DFT results

A two-dimensional crystal of ordered W₀.₂₅Mo₀.₇₅O₃ was studied in GLLB-SC, where its CBM effective mass equals 0.49 m₀.